| Formula | Space group | Case | Method | Remark | Result |
|---|---|---|---|---|---|
| ordered Cs₀.₅Na₀.₅F | R-3m, No. 166 | +1% equibiaxial strain in (0001) | PET-OMAD-S+D3(BJ) (machine-learned potential) | - | energy relative to the unstrained cell 0.714 meV/atom; mean in-plane stress, positive in tension 0.604 GPa |
| Ca3SbN | Pm-3m | +2% uniaxial strain along [110] | PBEsol | - | energy relative to the unstrained cell 3.307 meV/atom; uniaxial stress, positive in tension 2.363 GPa |
| cubic BaZrO3 | Pm-3m | +1% biaxial strain in the (111) plane | optB88-vdW | - | energy relative to the unstrained cell 2.864 meV/atom; mean in-plane stress, positive in tension 2.983 GPa |
| Ba₂TiSnO₆ | P4/mmm, No. 123 | -3% biaxial strain in (001), no Poisson relaxation | SevenNet-l3i5 (machine-learned potential) | - | energy relative to the unstrained cell 31.52 meV/atom; mean in-plane stress, positive in tension -13.16 GPa |
| PNbS₄ | I-4, No. 82 | -1% equibiaxial strain in (001) | PBEsol | - | energy relative to the unstrained cell 0.147 meV/atom; mean in-plane stress, positive in tension -0.097 GPa |
| anti-K2NiF4-type Ca₄Sb₂O | - | -2% equibiaxial strain in (001) | r2SCAN | - | energy relative to the unstrained cell 8.456 meV/atom; mean in-plane stress, positive in tension -2.671 GPa |
| ordered Al₀.₆₂₅Ga₀.₃₇₅N | P-4, No. 81 | -1.2% equibiaxial strain in (100) | PBE | - | energy relative to the unstrained cell 2.799 meV/atom; mean in-plane stress, positive in tension -3.342 GPa |
| Zr₂Nb₃C₂N₃ | Cm, No. 8 | +4.5% strain applied along the [100] axis | PET-OMAD-S (machine-learned potential) | - | energy relative to the unstrained cell 19.85 meV/atom; uniaxial stress, positive in tension 12.52 GPa |
| In₃Al₂GaP₃As₃ | Cm, No. 8 | uniaxially strained by -3% along [001], zero transverse strain | PET-OMat-S (machine-learned potential) | - | energy relative to the unstrained cell 8.416 meV/atom; uniaxial stress, positive in tension -3.647 GPa |
| rock-salt MgO | - | +2.4% equibiaxial strain in (001) | PBEsol | - | energy relative to the unstrained cell 9.480 meV/atom; mean in-plane stress, positive in tension 6.773 GPa |
| Ru₃PtRh₂ | P3m1, No. 156 | -3% equibiaxial strain in (0001) | SCAN | doubtful: it includes the strain energy of another functional's geometry | energy relative to the unstrained cell 55.54 meV/atom |
| A15 Ta₃Au | - | +3% equibiaxial strain in (110) | PBEsol | doubtful | energy relative to the unstrained cell 27.39 meV/atom |
| HfO₂ | P4₂/nmc, No. 137 | uniaxially strained by +2% along [001], zero transverse strain | PBE | - | energy relative to the unstrained cell 3.021 meV/atom; uniaxial stress, positive in tension 5.011 GPa |
| MnFe3 | P2/m | +3.38% shear strain between [001] and [010] | PET-OMat-S (machine-learned potential) | - | energy relative to the unstrained cell 4.190 meV/atom; shear stress 3.556 GPa |
| ordered MgS₀.₂₅Se₀.₇₅ | Pm, No. 6 | uniaxially strained by -3.6% along [001], zero transverse strain | vdW-DF-cx | - | energy relative to the unstrained cell 7.570 meV/atom; uniaxial stress, positive in tension -2.586 GPa |
| HfSTe | - | free-standing 2D crystal, in-plane εxx = εyy = +1.2% | PET-MAD-S 1.6 (machine-learned potential) | - | energy relative to the unstrained cell 2.996 meV/atom; mean in-plane stress, positive in tension 0.919 N/m |
| GeSiN₂O | Cm, No. 8 | -3.6% equibiaxial strain in (001) | SCAN | - | energy relative to the unstrained cell 32.08 meV/atom; mean in-plane stress, positive in tension -11.38 GPa |
| ordered Cd₀.₅Hg₀.₅S₀.₅Te₀.₅ | P3m1, No. 156 | +0.8% equibiaxial strain in (0001) | revPBE | - | energy relative to the unstrained cell 0.769 meV/atom; mean in-plane stress, positive in tension 0.482 GPa |
| In₂AlN₃ | P3m1, No. 156 | -2% equibiaxial strain in (10-10) | PBEsol | - | energy relative to the unstrained cell 9.402 meV/atom; mean in-plane stress, positive in tension -5.381 GPa |
| ordered Cd₀.₅Hg₀.₅Se | P-4m2, No. 115 | +0.5% equibiaxial strain in (001) | Stillinger-Weber (force field) | - | energy relative to the unstrained cell 0.335 meV/atom; mean in-plane stress, positive in tension 0.383 GPa |
| LiGeTaO₅ | C2/c, No. 15 | +1.2% strain applied along the [010] axis | PBEsol | - | energy relative to the unstrained cell 0.690 meV/atom; uniaxial stress, positive in tension 1.773 GPa |
| PtRu₃ | R-3m, No. 166 | uniaxially strained by -4.5% along [1-100], zero transverse strain | MACE-MPA-0 (machine-learned potential) | - | energy relative to the unstrained cell 58.37 meV/atom; uniaxial stress, positive in tension -30.14 GPa |
| Cs₂FeCdC₆N₆ | Fm-3m, No. 225 | +2.4% equibiaxial strain in (001) | PBE | - | energy relative to the unstrained cell 5.249 meV/atom; mean in-plane stress, positive in tension 1.708 GPa |
| FeCo₂NiB₂ | Cm, No. 8 | +1.2% shear deformation between [010] and [100] | PET-OMat-S (machine-learned potential) | - | energy relative to the unstrained cell 0.426 meV/atom; shear stress 1.300 GPa |
| ordered Ga₀.₅Al₀.₅As₀.₅Sb₀.₅ | R3m, No. 160 | +1.6% equibiaxial strain in (0001) | PBEsol | - | energy relative to the unstrained cell 4.834 meV/atom; mean in-plane stress, positive in tension 1.862 GPa |
| Hg2Zn2SeSTe2 | P3m1 | +3% uniaxial strain along [0001], other dimensions held | Stillinger-Weber (force field) | - | energy relative to the unstrained cell 7.273 meV/atom; uniaxial stress, positive in tension 2.793 GPa |
| Y₃C₂Br | P-3m1, No. 164 | -0.75% equibiaxial strain in (0001) | LDA | - | energy relative to the unstrained cell 1.565 meV/atom; mean in-plane stress, positive in tension -1.761 GPa |
| Ba3ZrHf2O9 | P4/mmm | -0.5% biaxial strain in the (001) plane | PET-OMat-S (machine-learned potential) | - | energy relative to the unstrained cell 0.795 meV/atom; mean in-plane stress, positive in tension -1.729 GPa |
| Ni₂Cu₃ | C2/m, No. 12 | -4.5% equibiaxial strain in (001) | PBEsol | - | energy relative to the unstrained cell 42.61 meV/atom; mean in-plane stress, positive in tension -14.29 GPa |
| CuBiSeCl2 | Cmcm | +1.6% biaxial strain in the (001) plane | PET-MAD-S 1.6+D3(BJ) (machine-learned potential) | - | energy relative to the unstrained cell 1.789 meV/atom; mean in-plane stress, positive in tension 0.794 GPa |
| ordered Y₃In₀.₅Al₀.₅N₄ | C2/m, No. 12 | +0.75% strain applied along the [100] axis | PBEsol | - | energy relative to the unstrained cell 0.699 meV/atom; uniaxial stress, positive in tension 2.245 GPa |
| FeNiB₂ | Pmn2₁, No. 31 | -1% equibiaxial strain in (001) | PET-OMAD-S (machine-learned potential) | - | energy relative to the unstrained cell 2.362 meV/atom; mean in-plane stress, positive in tension -4.980 GPa |